Calculated properties

Q: What does r²SCAN+rVV10 give for Bi2TeS2 (R-3m, no. 166)?
A: The layer exfoliation energy is 17.9 meV Å⁻², the energy per atom required to isolate a layer from the bulk is 54 meV per atom, the monolayer ionization energy is 6.49 eV and the 1L electron affinity is 4.80 eV.